Calculated properties

magnesium titanium oxide MgTi3O4 (R3) | r2SCAN+U | formation energy: -2.66 eV per atom